According to a collision-limit estimate on ωB97M(2)//PBE0-D3(BJ), the gas-phase reaction Ti(NMe2)2(OiPr)2 → Ti(NMe2)2(OiPr) + OiPr (remark: not checked against measurements) has an upper limit of log10 k∞ (k∞ in s⁻¹) at 200 °C of -28.1, an upper limit of log10 k∞ (k∞ in s⁻¹) at 300 °C of -19.6 and an upper limit of log10 k∞ (k∞ in s⁻¹) at 400 °C of -13.6.

At the a collision-limit estimate on r2SCAN-D4//PBE0-D3(BJ) level, the gas-phase reaction InCpCl2 → InCpCl + Cl (remark: not checked against measurements) shows an upper limit of log10 k∞ (k∞ in s⁻¹) at 200 °C of -21.6, an upper limit of log10 k∞ (k∞ in s⁻¹) at 300 °C of -14.8 and an upper limit of log10 k∞ (k∞ in s⁻¹) at 400 °C of -10.1.

According to a collision-limit estimate on PBE0-D3(BJ), the gas-phase reaction ScCp2(SH) → ScCp2 + SH (remark: not checked against measurements) has an upper limit of log10 k∞ (k∞ in s⁻¹) at 200 °C of -22.6, an upper limit of log10 k∞ (k∞ in s⁻¹) at 300 °C of -15.6 and an upper limit of log10 k∞ (k∞ in s⁻¹) at 400 °C of -10.6.

According to a collision-limit estimate on ωB97M-V//PBE0-D3(BJ), the gas-phase reaction Zr(NMe2)4(NHMe2) → Zr(NMe2)4 + HNMe2 (remark: not checked against measurements) has an upper limit of log10 k∞ (k∞ in s⁻¹) at 200 °C of 12.7.